Crystal & Symmetry & Functional & Result \\
\hline
MnInAlF6 & P312 & r2SCAN+U & average Bader volume of Mn 10.6 Å^3; average Bader volume of In 31.1 Å^3; average Bader volume of Al 3.0 Å^3; average Bader volume of F 15.8 Å^3 \\
SrGe2As2 & #166 & r2SCAN+rVV10 & average Bader volume of Sr 19.4 Å^3; average Bader volume of Ge 19.8 Å^3; average Bader volume of As 29.7 Å^3 \\
ordered PbZr0.75Ti0.25O3 & #6 & r2SCAN & average Bader volume of Pb 21.1 Å^3; average Bader volume of Zr 10.1 Å^3; average Bader volume of Ti 7.2 Å^3; average Bader volume of O 13.5 Å^3 \\
Ba2SrPd4Sb3 & #115 & r2SCAN+rVV10 & average Bader volume of Ba 26.9 Å^3; average Bader volume of Sr 18.4 Å^3; average Bader volume of Pd 24.0 Å^3; average Bader volume of Sb 28.3 Å^3 \\